Simulation summary

* isolated system of one neutral magnesium atom and one neutral bromine atom, head-on impact, CM-frame energies, lowest electronic state obtained: scalar-relativistic Hartree-Fock (remark: not checked against measurements) distance of closest approach at 3000 eV 0.3123 angstrom
* InGaZnO4 with an amorphous structure, O atom (neighbours Ga at 1.97 Å (which has 5 O), Zn at 2.11 Å (5 O), In at 2.16 Å (5 O), In at 2.33 Å (4 O); 3.54 Å from the defect) at an O vacancy (charge 0; the missing O was bonded to 2 In, 1 Ga and 1 Zn; nearest metals In at 1.9 Å, Zn at 2.0 Å, Ga at 2.0 Å, In at 2.1 Å and Zn at 3.3 Å), broadening width 1 eV, energies corrected to reproduce the experimental peak in ZnO: LAK with a full core hole on r²SCAN geometries (remark: not checked against measurements; a learned potential made the glass) O K-edge absorption intensity at the top of peak 1 of 3 (as a cross section) 1.24 Mb, X-ray absorption cross-section σ at the 2nd of 3 O K-edge peaks 0.47 Mb, O K-edge absorption cross section at the 3rd of 3 peaks 0.43 Mb
* unpassivated silicon (100) in the p(2×2) tilted-dimer structure, O atom (bonded to S, and to Si of the surface; one of 2 alike) of intact adsorbed SO2, surface coverage 0.85 nm⁻²: PBEsol ΔSCF on r²SCAN+rVV10 geometries (remark: its lab check passed, but had no case like this) BE(O 1s) relative to E_vac of the surface prior to adsorption (single-line experimental calibration) 536.81 eV
* isolated system of one neutral neon atom and one neutral germanium atom, germanium projectile, neon target at rest, energies in the laboratory system, classical scattering by the repulsive branch of the lowest state identified: scalar-relativistic r²SCAN (remark: not checked against measurements) S_n(E = 460 eV) 424 eV Å², S_n(E = 1380 eV) 763 eV Å², S_n(E = 4599 eV) 1200 eV Å², S_n(E = 13797 eV) 1630 eV Å²
* isolated system of one neutral yttrium atom and one neutral palladium atom, lowest of the calculated electronic states: scalar-relativistic r²SCAN highest occupied molecular orbital energy at a separation of 1.3 Å -2.90 eV, highest occupied molecular orbital energy at a separation of 1.4 Å -3.13 eV, highest occupied molecular orbital energy at a separation of 1.5 Å -3.18 eV, highest occupied molecular orbital energy at a separation of 1.6 Å -3.21 eV, highest occupied molecular orbital energy at a separation of 1.8 Å -3.28 eV, highest occupied molecular orbital energy at a separation of 2 Å -3.37 eV
* dissociation of adsorbed CH3CH into adsorbed CH2CH and H on Mo(110): optB88-vdW//rev-vdW-DF2 (remark: the same calculation in rev-vdW-DF2 missed its lab check) activation energy from the adsorbed reactant 0.24 eV
* SF4 adsorbed on hydroxylated α-cristobalite SiO2(101) with 4.9 single Si–OH groups per nm², adsorbed without dissociation, 0.61/nm²: r²SCAN+rVV10 (remark: this method missed its lab check) E_ad (negative values indicate attraction to the surface) -0.55 eV
* hydroxylated m-HfO2(-111) with terminal and bridging OH coverages of 2.3 and 2.3 nm⁻², S atom (bonded to H and C, and to Hf of the surface; donating an H bond to O) of intact adsorbed HexSH, surface coverage 0.76 nm⁻²: r²SCAN ΔSCF on r²SCAN+rVV10 geometries (remark: its lab check passed, but had no case like this) BE(S 2p3/2) relative to E_vac of the surface prior to adsorption (single-line experimental calibration) 168.27 eV
* parallel bilayer GaSe with AbbA BccB stacking, site letters run upward, anions uppercase, external field D/ε0 measured along the upward normal, nuclei fixed, step = V_above − V_below in vacuum once the external field's own potential is taken out: DFT (LDA) (remark: not checked against measurements) potential jump in a -2 V/nm applied perpendicular field -2731.8 mV, potential jump in a -1 V/nm applied perpendicular field -1381.2 mV, potential jump in a -0.4 V/nm applied perpendicular field -571.0 mV, potential jump in a 0 V/nm applied perpendicular field -30.9 mV, potential jump in a 0.4 V/nm applied perpendicular field 509.3 mV, potential jump in a 1 V/nm applied perpendicular field 1319.4 mV
* the gas-phase dissociative ionization e⁻ + AcOEt → CH3CH2OCO + CH3⁺ + 2 e⁻, parent molecule: ethyl acetate: ωB97M-V//ωB97X-D3(BJ) 0 K thermochemical threshold energy 13.77 eV
* a-In–Ga–Zn–O with cation ratio In:Ga:Zn = 1:3:6, Zn atom (bonded to 5 O at 1.94 to 2.20 Å), defect-free, melt-quenched sample 2: LAK on r²SCAN geometries (remark: such values missed their lab check; a learned potential made the glass; the sign means little, as η is near 1) nuclear quadrupole coupling constant C_Q of ⁶⁷Zn -8.8 MHz
* freestanding (100) film of cubic-phase CeO2 (fluorite, space group Fm-3m) with a thickness of 7 cation layers, before adsorption: r²SCAN+rVV10 (remark: this method missed its lab check) interlayer relaxation between cation layers 1 and 2 relative to the bulk (numbered from the surface, averaged over both faces) 1.2 %, interlayer relaxation between cation layers 2 and 3 relative to the bulk (numbered from the surface, averaged over both faces) 0.3 %, interlayer relaxation between cation layers 3 and 4 relative to the bulk (numbered from the surface, averaged over both faces) 0.1 %